tetragonal CHN (#107) (at p = 4 GPa) was studied in rev-vdW-DF2 (remark: doubtful), where its hole mass (harmonic mean over directions) equals 1.915 m_e.